Simulation summary

r2SCAN meta-GGA gives MgGaAl2ZrN5 (R3m) a net spin moment of 0.00 μ_B/atom.